First-principles data

Within ωB97M-V//ωB97X-D3(BJ), the reaction of Mo(CH3O)2Cl2 with CH3OH to form Mo(CH3O)3Cl and HCl in the gas phase (remark: this method missed its lab check on transition metals' reaction enthalpies) is found to have a reaction enthalpy at 298 K of 21.2 kJ/mol, a Gibbs energy of reaction at 100 °C and 1 bar of 31.1 kJ/mol, a Gibbs energy of reaction at 200 °C and 1 bar of 34.2 kJ/mol, a Gibbs energy of reaction at 300 °C and 1 bar of 37.1 kJ/mol and a Gibbs energy of reaction at 400 °C and 1 bar of 40.1 kJ/mol.
the vapor-phase ligand metathesis of Ti(CH3)Cl3 with SiH2I2 giving TiCl3I and SiH2ICH3 was studied in CCSD(T)//ωB97X-D3(BJ) (remark: not checked against measurements), where its reaction enthalpy at 298 K equals -80.8 kJ/mol.
the gas-phase protolysis WO(CH3O)2Cl2 + CH3OH → WO(CH3O)3Cl + HCl was studied in ωB97M-V//ωB97X-D3(BJ) (remark: this method missed its lab check on transition metals' reaction enthalpies), where its reaction enthalpy at 298 K equals 6.6 kJ/mol, its Gibbs energy of reaction at 100 °C and 1 bar equals 8.5 kJ/mol, its Gibbs energy of reaction at 200 °C and 1 bar equals 9.4 kJ/mol, its Gibbs energy of reaction at 300 °C and 1 bar equals 10.3 kJ/mol and its Gibbs energy of reaction at 400 °C and 1 bar equals 11.1 kJ/mol.
Within CCSD(T)//ωB97X-D3(BJ), the reaction of WHCl4 with H2 to form WH2Cl3 and HCl in the gas phase (remark: the same calculation in ωB97M-V missed its lab check on transition metals' reaction enthalpies; a structure keeps a stray imaginary mode; strong spin-orbit coupling is left out) is found to have a reaction enthalpy at 298 K of 59.6 kJ/mol.
Ru(CH2CHCHCH2)(CO)2 + GeH4 → RuH(CH2CHCHCH2)(GeH3)(CO)2 (gas phase, oxidative addition) was studied in PBE0-D3(BJ)//ωB97X-D3(BJ) (remark: the same calculation in ωB97M-V missed its lab check on transition metals' reaction enthalpies; a species has a lower, rearranged form), where its reaction enthalpy at 298 K equals -109.3 kJ/mol.
the gas-phase oxidative addition Ir(hfac)(CO)2 + CH3OH -> IrH(CH3O)(hfac)(CO)2 (hfac = hexafluoroacetylacetonate) (hfac: hexafluoroacetylacetonate) was studied in r2SCAN-D4//ωB97X-D3(BJ) (remark: the same calculation in ωB97M-V missed its lab check on transition metals' reaction enthalpies), where its reaction enthalpy at 298 K equals 10.8 kJ/mol.
Within ωB97M-V//ωB97X-D3(BJ), the gas-phase protolysis BBr(OH)2 + H2O → B(OH)3 + HBr is found to have a reaction enthalpy at 298 K of -52.6 kJ/mol, a Gibbs energy of reaction at 100 °C and 1 bar of -47.6 kJ/mol, a Gibbs energy of reaction at 200 °C and 1 bar of -46.2 kJ/mol, a Gibbs energy of reaction at 300 °C and 1 bar of -44.8 kJ/mol and a Gibbs energy of reaction at 400 °C and 1 bar of -43.4 kJ/mol.
the reaction CpIn(g) + CH3CH2OH(g) → In(CH3CH2O)(g) + C5H6(g) was studied in r2SCAN-D4//ωB97X-D3(BJ), where its reaction enthalpy at 298 K equals 69.5 kJ/mol.
VCl4 + HN(CH3)2 → V(N(CH3)2)Cl3 + HCl (protonolysis, gas phase) was studied in PW6B95-D3(BJ)//ωB97X-D3(BJ) (remark: the same calculation in ωB97M-V missed its lab check on transition metals' reaction enthalpies), where its reaction enthalpy at 298 K equals -13.3 kJ/mol.
Within CCSD(T)//ωB97X-D3(BJ), GaF3 + HN(CH3)2 → Ga(N(CH3)2)F2 + HF (protonolysis, gas phase) is found to have a reaction enthalpy at 298 K of 13.2 kJ/mol.
Within CCSD(T)//ωB97X-D3(BJ), the gas-phase reaction MoOF4 + SiH(NH2)3 → MoH(OSi(NH2)3)F4 (second reactant: a molecular model of a hydride on nitride; surface modeled: silicon nitride) (remark: not checked against measurements; the new group bends back onto the metal, which a surface may not allow) is found to have a reaction enthalpy at 298 K of -27.2 kJ/mol.
the vapor-phase ligand metathesis of Sc(CH3)2Cl with Al(CH3)3 giving Sc(CH3)3 and Al(CH3)2Cl was studied in r2SCAN-D4//ωB97X-D3(BJ) (remark: not checked against measurements), where its reaction enthalpy at 298 K equals 67.6 kJ/mol.